First-principles data

GGA-PBEsol gives the (010) Ni₂Cu₃Al₅ surface in Cm, #8 (8.0 Å thin film) a work function of 4.79 eV.